{"compound": "ScSe2Br2", "space_group": "P-1", "method": "hybrid DFT (HSE06)", "theoretical VBM–CBM gap [eV]": 1.89}
{"compound": "Cs2TlI4", "space_group": "I4/mmm", "method": "r2SCAN+rVV10", "theoretical VBM–CBM gap [eV]": 0.00}
{"compound": "CsYHgSe3", "space_group": "Cmcm", "method": "hybrid DFT (HSE06)", "theoretical VBM–CBM gap [eV]": 2.36, "experiment": "band gap 2.54 eV (orthorhombic, single crystal, (001) face, measured on (001) crystal face)"}
{"compound": "Ba2Sr2Pt", "space_group": "P4/mmm", "method": "DFT (r2SCAN)", "theoretical VBM–CBM gap [eV]": 0.00}
{"compound": "Y2Ni3RuGa4", "space_group": "P-4m2", "method": "DFT (r2SCAN)", "theoretical VBM–CBM gap [eV]": 0.00}
{"compound": "SrPaO2N", "space_group": "I4/mcm", "method": "hybrid DFT (HSE06)", "theoretical VBM–CBM gap [eV]": 3.49}
{"compound": "AsP3", "space_group": "Cm", "method": "hybrid DFT (HSE06)", "theoretical VBM–CBM gap [eV]": 0.56}
{"compound": "C4H5ON2Br", "space_group": "P-1", "method": "hybrid DFT (HSE06)", "theoretical VBM–CBM gap [eV]": 5.05}
{"compound": "Sr3NbV2O9", "space_group": "P2", "method": "hybrid DFT (HSE06)", "theoretical VBM–CBM gap [eV]": 1.72}
{"compound": "BaSr2In2O6", "space_group": "I4mm", "method": "DFT (r2SCAN)", "theoretical VBM–CBM gap [eV]": 1.41}
{"compound": "Cs2VCl5F", "space_group": "I4mm", "method": "hybrid DFT (HSE06)", "theoretical VBM–CBM gap [eV]": 2.78}
{"compound": "Nb3WTe6Se2", "space_group": "Imm2", "method": "hybrid DFT (HSE06)", "theoretical VBM–CBM gap [eV]": 0.00}
{"compound": "Ti5Nb5Mo2", "space_group": "C2/m", "method": "DFT (r2SCAN)", "theoretical VBM–CBM gap [eV]": 0.00}
{"compound": "C16H18N4O4", "space_group": "P-1", "method": "hybrid DFT (HSE06)", "theoretical VBM–CBM gap [eV]": 3.12}
{"compound": "RbMnPuO6", "space_group": "P312", "method": "r2SCAN+U", "theoretical VBM–CBM gap [eV]": 1.54}
{"compound": "SrYCu2O5", "space_group": "P4/mmm", "method": "hybrid DFT (HSE06)", "theoretical VBM–CBM gap [eV]": 1.12}
{"compound": "C11H17ClO3Pd", "space_group": "P-1", "method": "hybrid DFT (HSE06)", "theoretical VBM–CBM gap [eV]": 3.61}
{"compound": "Zr5Sn3Te", "space_group": "P63/mcm", "method": "DFT (r2SCAN)", "theoretical VBM–CBM gap [eV]": 0.00}
{"compound": "EuBr2", "space_group": "P4/n", "method": "hybrid DFT (HSE06)", "theoretical VBM–CBM gap [eV]": 3.33}
{"compound": "WCoPt6", "space_group": "C2/m", "method": "DFT (r2SCAN)", "theoretical VBM–CBM gap [eV]": 0.00}
{"compound": "KLiAgPS4", "space_group": "I-4", "method": "DFT (r2SCAN)", "theoretical VBM–CBM gap [eV]": 2.23}
{"compound": "BaNi(SeO3)2", "space_group": "Pnma", "method": "hybrid DFT (HSE06)", "theoretical VBM–CBM gap [eV]": 5.12}
{"compound": "Sr4NiO6", "space_group": "R-3c", "method": "hybrid DFT (HSE06)", "theoretical VBM–CBM gap [eV]": 2.89}
{"compound": "C10H13BrO4S", "space_group": "P-1", "method": "r2SCAN+rVV10", "theoretical VBM–CBM gap [eV]": 3.74}